r2SCAN+rVV10 run on bare monoclinic-phase HfO2(-111), reaction N2H4 → NHNH2* + H* (dissociative adsorption), 1.31 nm² cell finished: length of the newly formed H–O bond in the product = 1.06 Å, length of the newly formed N–Hf bond in the product = 2.25 Å